First-principles data

Crystal, System, Functional, Remark, Adsorption energy (negative if bound) [eV]
"F2 adsorbed on hydroxylated monoclinic HfO2(-111), with 2.3 terminal OH and 2.3 bridging OH per nm²", "coverage 0.76 per nm², intact", HSE06-D3//r2SCAN+rVV10, "not checked against measurements; at best metastable, as a reacted form is lower in r2SCAN+rVV10", 0.01